r2SCAN+rVV10 run on tetragonal Ta₅Ge₃(211)/tetragonal BaWO₄(101) stack finished: shortest distance across the interface = 2.04 Å, dipole-induced potential shift at the interface = 3.29 eV
r2SCAN+rVV10 run on cubic YP(100)/cubic RbF(100) stack finished: shortest distance across the interface = 2.53 Å, dipole-induced potential shift at the interface = 3.80 eV